{"formula": "MnP-type NiSi", "case": "Ni-vacancy-assisted migration of Ni-site Ge, path: the lowest for long-range travel along one line", "xc": "DFT-r2SCAN", "remark": "a rival form or path lies close; not checked against measurements", "migration volume ΔV_m = ∂E_m/∂P [Å^3]": 7.4, "∂E_m/∂ε_biax in the (001) plane, tensile strain positive [meV/%]": -71, "strain sensitivity of the diffusion (migration) barrier, ∂E_m/∂ε, uniaxial stress along [100], tension positive [meV/%]": -31}
{"formula": "3C-SiC", "sg": "#216", "case": "C-vacancy-assisted migration of C-site N, path: the lowest for long-range travel, charge +2", "xc": "DFT-PBEsol", "remark": "a rival form or path lies close; the pair may not be bound; not checked against measurements", "migration volume ΔV_m = ∂E_m/∂P [Å^3]": 1.6, "dE_m/dε for in-plane biaxial strain, (001) plane (ε > 0 in tension, min. over orientations) [meV/%]": -205, "dE_m/dε for in-plane biaxial strain, (001) plane (ε > 0 in tension, max. over orientations) [meV/%]": 301, "min. dE_m/dε over orientations (uniaxial stress ∥ [110], tensile ε > 0) [meV/%]": -160, "(∂E_m/∂ε)_max over orientations, uniaxial stress along [110], tension positive [meV/%]": 178}
{"formula": "HfO2", "sg": "Pca21", "case": "F migration by the vacancy mechanism, path: the lowest for long-range travel along one line, on O's site, paired with a vacancy of O, charge +3", "xc": "DFT-HSE06", "remark": "the pair may not be bound; a rival form or path lies close; not checked against measurements", "migration volume ΔV_m = ∂E_m/∂P [Å^3]": 1.2, "∂E_m/∂ε_biax in the (001) plane, tensile strain positive [meV/%]": -14, "strain sensitivity of the diffusion (migration) barrier, ∂E_m/∂ε, uniaxial stress along [100], tension positive [meV/%]": 20}
{"formula": "diamond (C)", "case": "Hf diffusing interstitially, path: the lowest for long-range travel, charge 0", "xc": "DFT-PBEsol", "remark": "a rival form or path lies close; the same calculation in r2SCAN missed its lab check", "migration volume ΔV_m = ∂E_m/∂P [Å^3]": 1.4, "dE_m/dε for in-plane biaxial strain, (001) plane (ε > 0 in tension, min. over orientations) [meV/%]": -95, "dE_m/dε for in-plane biaxial strain, (001) plane (ε > 0 in tension, max. over orientations) [meV/%]": -14, "min. dE_m/dε over orientations (uniaxial stress ∥ [110], tensile ε > 0) [meV/%]": -444, "(∂E_m/∂ε)_max over orientations, uniaxial stress along [110], tension positive [meV/%]": 431}
{"formula": "wurtzite AlN", "sg": "#186", "case": "Sn diffusing interstitially, path: the lowest for long-range travel within one plane, charge 0", "xc": "DFT-PBEsol", "remark": "depends on the cell's size; a rival form or path lies close; not checked against measurements", "migration volume ΔV_m = ∂E_m/∂P [Å^3]": 1.1, "∂E_m/∂ε_biax in the (001) plane, tensile strain positive [meV/%]": 193, "min. dE_m/dε over orientations (uniaxial stress ∥ [100], tensile ε > 0) [meV/%]": 45, "(∂E_m/∂ε)_max over orientations, uniaxial stress along [100], tension positive [meV/%]": 79}
{"formula": "HfZrO4", "sg": "#7", "case": "Ga diffusing interstitially, an ordered alloy, path: the lowest for long-range travel along one line, charge +3", "xc": "DFT-PBEsol", "remark": "a rival form or path lies close; not checked against measurements", "migration volume ΔV_m = ∂E_m/∂P [Å^3]": -1.7, "∂E_m/∂ε_biax in the (001) plane, tensile strain positive [meV/%]": 35, "strain sensitivity of the diffusion (migration) barrier, ∂E_m/∂ε, uniaxial stress along [100], tension positive [meV/%]": -5}
{"formula": "fcc Al", "case": "O diffusing interstitially, path: the lowest for long-range travel", "xc": "DFT-r2SCAN", "remark": "the same calculation in PBEsol missed its lab check", "migration volume ΔV_m = ∂E_m/∂P [Å^3]": 2.0, "dE_m/dε for in-plane biaxial strain, (111) plane (ε > 0 in tension, min. over orientations) [meV/%]": -21, "dE_m/dε for in-plane biaxial strain, (111) plane (ε > 0 in tension, max. over orientations) [meV/%]": -6, "min. dE_m/dε over orientations (uniaxial stress ∥ [100], tensile ε > 0) [meV/%]": -24, "(∂E_m/∂ε)_max over orientations, uniaxial stress along [100], tension positive [meV/%]": 36}
{"formula": "face-centered cubic Ir", "case": "Ir-vacancy-assisted migration of Ir-site Zn, path: the lowest for long-range travel", "xc": "DFT-r2SCAN", "remark": "the same calculation in PBEsol missed its lab check", "migration volume ΔV_m = ∂E_m/∂P [Å^3]": 2.3, "dE_m/dε for in-plane biaxial strain, (111) plane (ε > 0 in tension, min. over orientations) [meV/%]": -143, "dE_m/dε for in-plane biaxial strain, (111) plane (ε > 0 in tension, max. over orientations) [meV/%]": -48, "min. dE_m/dε over orientations (uniaxial stress ∥ [100], tensile ε > 0) [meV/%]": -148, "(∂E_m/∂ε)_max over orientations, uniaxial stress along [100], tension positive [meV/%]": 39}
{"formula": "hexagonal close-packed Ru", "case": "Ru-vacancy-assisted migration of Ru-site Zn, path: the lowest for long-range travel", "xc": "DFT-r2SCAN", "remark": "a rival form or path lies close; the same calculation in PBEsol missed its lab check", "migration volume ΔV_m = ∂E_m/∂P [Å^3]": 1.9, "∂E_m/∂ε_biax in the (001) plane, tensile strain positive [meV/%]": -84, "min. dE_m/dε over orientations (uniaxial stress ∥ [100], tensile ε > 0) [meV/%]": -59, "(∂E_m/∂ε)_max over orientations, uniaxial stress along [100], tension positive [meV/%]": 25}
{"formula": "hcp Ti", "case": "Ti-vacancy-assisted migration of Ti-site Ag, path: the lowest for long-range travel within one plane", "xc": "DFT-PBEsol", "remark": "a rival form or path lies close; this method missed its lab check", "migration volume ΔV_m = ∂E_m/∂P [Å^3]": 0.7, "∂E_m/∂ε_biax in the (001) plane, tensile strain positive [meV/%]": -33, "min. dE_m/dε over orientations (uniaxial stress ∥ [100], tensile ε > 0) [meV/%]": -51, "(∂E_m/∂ε)_max over orientations, uniaxial stress along [100], tension positive [meV/%]": 73}
{"formula": "rock-salt TiN", "sg": "Fm-3m", "case": "Cu migration by the vacancy mechanism, path: the lowest for long-range travel, on Ti's site, paired with a vacancy of Ti", "xc": "DFT-PBEsol", "remark": "a rival form or path lies close; not checked against measurements", "migration volume ΔV_m = ∂E_m/∂P [Å^3]": 6.5, "dE_m/dε for in-plane biaxial strain, (001) plane (ε > 0 in tension, min. over orientations) [meV/%]": -197, "dE_m/dε for in-plane biaxial strain, (001) plane (ε > 0 in tension, max. over orientations) [meV/%]": -193, "min. dE_m/dε over orientations (uniaxial stress ∥ [100], tensile ε > 0) [meV/%]": -84, "(∂E_m/∂ε)_max over orientations, uniaxial stress along [100], tension positive [meV/%]": -80}
{"formula": "bixbyite In2O3", "sg": "#206", "case": "K diffusing interstitially, path: the lowest for long-range travel, charge +1", "xc": "DFT-PBEsol", "remark": "a rival form or path lies close; not checked against measurements", "migration volume ΔV_m = ∂E_m/∂P [Å^3]": 3.0, "dE_m/dε for in-plane biaxial strain, (001) plane (ε > 0 in tension, min. over orientations) [meV/%]": -95, "dE_m/dε for in-plane biaxial strain, (001) plane (ε > 0 in tension, max. over orientations) [meV/%]": 20, "min. dE_m/dε over orientations (uniaxial stress ∥ [110], tensile ε > 0) [meV/%]": -32, "(∂E_m/∂ε)_max over orientations, uniaxial stress along [110], tension positive [meV/%]": 42}
{"formula": "alpha-Al2O3", "case": "O-vacancy-assisted migration of O-site Cl, path: the lowest for long-range travel within one plane, charge +1", "xc": "DD-r2SCAN", "remark": "a rival form or path lies close; not checked against measurements", "migration volume ΔV_m = ∂E_m/∂P [Å^3]": 4.7, "∂E_m/∂ε_biax in the (001) plane, tensile strain positive [meV/%]": -188, "min. dE_m/dε over orientations (uniaxial stress ∥ [100], tensile ε > 0) [meV/%]": -126, "(∂E_m/∂ε)_max over orientations, uniaxial stress along [100], tension positive [meV/%]": -34}
{"formula": "fcc Ag", "case": "vacancy-mediated Ag self-diffusion, path: a nearest-neighbour hop", "xc": "RPBE", "remark": "the same calculation in PBEsol missed its lab check", "migration volume ΔV_m = ∂E_m/∂P [Å^3]": 3.7, "dE_m/dε for in-plane biaxial strain, (111) plane (ε > 0 in tension, min. over orientations) [meV/%]": -24, "dE_m/dε for in-plane biaxial strain, (111) plane (ε > 0 in tension, max. over orientations) [meV/%]": -16, "min. dE_m/dε over orientations (uniaxial stress ∥ [100], tensile ε > 0) [meV/%]": -42, "(∂E_m/∂ε)_max over orientations, uniaxial stress along [100], tension positive [meV/%]": 17}
{"formula": "rock-salt TiC", "sg": "Fm-3m", "case": "N migration by the interstitial mechanism, path: the lowest for long-range travel", "xc": "DFT-PBEsol", "remark": "a rival form or path lies close; not checked against measurements", "migration volume ΔV_m = ∂E_m/∂P [Å^3]": 1.7, "dE_m/dε for in-plane biaxial strain, (001) plane (ε > 0 in tension, min. over orientations) [meV/%]": -48, "dE_m/dε for in-plane biaxial strain, (001) plane (ε > 0 in tension, max. over orientations) [meV/%]": -37, "min. dE_m/dε over orientations (uniaxial stress ∥ [100], tensile ε > 0) [meV/%]": -24, "(∂E_m/∂ε)_max over orientations, uniaxial stress along [100], tension positive [meV/%]": -15}
{"formula": "Mo", "sg": "#229", "case": "He diffusing interstitially, path: the lowest for long-range travel", "xc": "RPBE", "remark": "the same calculation in PBEsol missed its lab check", "migration volume ΔV_m = ∂E_m/∂P [Å^3]": 0.2, "dE_m/dε for in-plane biaxial strain, (110) plane (ε > 0 in tension, min. over orientations) [meV/%]": -34, "dE_m/dε for in-plane biaxial strain, (110) plane (ε > 0 in tension, max. over orientations) [meV/%]": 9, "min. dE_m/dε over orientations (uniaxial stress ∥ [100], tensile ε > 0) [meV/%]": -13, "(∂E_m/∂ε)_max over orientations, uniaxial stress along [100], tension positive [meV/%]": 3}
{"formula": "diamond cubic Si", "case": "Cl diffusing interstitially, path: the lowest for long-range travel, charge +1", "xc": "DFT-r2SCAN", "remark": "this method missed its lab check", "migration volume ΔV_m = ∂E_m/∂P [Å^3]": 2.7, "dE_m/dε for in-plane biaxial strain, (001) plane (ε > 0 in tension, min. over orientations) [meV/%]": -59, "dE_m/dε for in-plane biaxial strain, (001) plane (ε > 0 in tension, max. over orientations) [meV/%]": 56, "min. dE_m/dε over orientations (uniaxial stress ∥ [110], tensile ε > 0) [meV/%]": -54, "(∂E_m/∂ε)_max over orientations, uniaxial stress along [110], tension positive [meV/%]": 60}
{"formula": "W", "sg": "Im-3m", "case": "Si migration by the vacancy mechanism, path: the lowest for long-range travel, on W's site, paired with a vacancy of W", "xc": "DFT-PBEsol", "remark": "this method missed its lab check", "migration volume ΔV_m = ∂E_m/∂P [Å^3]": 0.0, "dE_m/dε for in-plane biaxial strain, (110) plane (ε > 0 in tension, min. over orientations) [meV/%]": -70, "dE_m/dε for in-plane biaxial strain, (110) plane (ε > 0 in tension, max. over orientations) [meV/%]": 55, "min. dE_m/dε over orientations (uniaxial stress ∥ [100], tensile ε > 0) [meV/%]": -10, "(∂E_m/∂ε)_max over orientations, uniaxial stress along [100], tension positive [meV/%]": 4}
{"formula": "wurtzite ZnO", "sg": "P63mc", "case": "Ti migration by the vacancy mechanism, path: the lowest for long-range travel within one plane, on Zn's site, paired with a vacancy of Zn, charge 0", "xc": "DFT-r2SCAN", "remark": "a rival form or path lies close; not checked against measurements", "migration volume ΔV_m = ∂E_m/∂P [Å^3]": -9.0, "∂E_m/∂ε_biax in the (001) plane, tensile strain positive [meV/%]": 162, "min. dE_m/dε over orientations (uniaxial stress ∥ [100], tensile ε > 0) [meV/%]": -15, "(∂E_m/∂ε)_max over orientations, uniaxial stress along [100], tension positive [meV/%]": 112}
{"formula": "InGaZnO4", "sg": "#10", "case": "Li diffusing interstitially, with its cations ordered, path: the lowest for long-range travel along one line, charge +1", "xc": "DFT-HSE06", "remark": "a rival form or path lies close; not checked against measurements", "migration volume ΔV_m = ∂E_m/∂P [Å^3]": 2.7, "∂E_m/∂ε_biax in the (001) plane, tensile strain positive [meV/%]": 0, "strain sensitivity of the diffusion (migration) barrier, ∂E_m/∂ε, uniaxial stress along [100], tension positive [meV/%]": -40}
{"formula": "monoclinic ZrO2", "sg": "P21/c", "case": "Cu migration by the interstitial mechanism, path: the lowest for long-range travel, charge +2", "xc": "DFT-PBEsol", "remark": "a rival form or path lies close; not checked against measurements", "migration volume ΔV_m = ∂E_m/∂P [Å^3]": 4.2}
{"formula": "hcp Co", "sg": "P63/mmc", "case": "Mg migration by the vacancy mechanism, path: the lowest for long-range travel, on Co's site, paired with a vacancy of Co", "xc": "DFT-PBEsol", "remark": "a rival form or path lies close; the same calculation in RPBE missed its lab check", "migration volume ΔV_m = ∂E_m/∂P [Å^3]": 1.3, "∂E_m/∂ε_biax in the (001) plane, tensile strain positive [meV/%]": -6, "min. dE_m/dε over orientations (uniaxial stress ∥ [100], tensile ε > 0) [meV/%]": -43, "(∂E_m/∂ε)_max over orientations, uniaxial stress along [100], tension positive [meV/%]": 59}
{"formula": "anatase TiO2", "sg": "I41/amd", "case": "F migration by the interstitial mechanism, path: the lowest for long-range travel within one plane, charge +1", "xc": "DFT-r2SCAN", "remark": "a rival form or path lies close; not checked against measurements", "migration volume ΔV_m = ∂E_m/∂P [Å^3]": 0.6, "∂E_m/∂ε_biax in the (001) plane, tensile strain positive [meV/%]": -41, "min. dE_m/dε over orientations (uniaxial stress ∥ [100], tensile ε > 0) [meV/%]": -28, "(∂E_m/∂ε)_max over orientations, uniaxial stress along [100], tension positive [meV/%]": -5}
{"formula": "zinc-blende SiGe", "sg": "F-43m", "case": "Br migration by the interstitial mechanism, an ordered alloy, path: the lowest for long-range travel, charge +1", "xc": "DFT-r2SCAN", "remark": "a rival form or path lies close; an unconfirmed saddle; not checked against measurements", "migration volume ΔV_m = ∂E_m/∂P [Å^3]": 3.7, "dE_m/dε for in-plane biaxial strain, (001) plane (ε > 0 in tension, min. over orientations) [meV/%]": -68, "dE_m/dε for in-plane biaxial strain, (001) plane (ε > 0 in tension, max. over orientations) [meV/%]": 61, "min. dE_m/dε over orientations (uniaxial stress ∥ [110], tensile ε > 0) [meV/%]": -52, "(∂E_m/∂ε)_max over orientations, uniaxial stress along [110], tension positive [meV/%]": 64}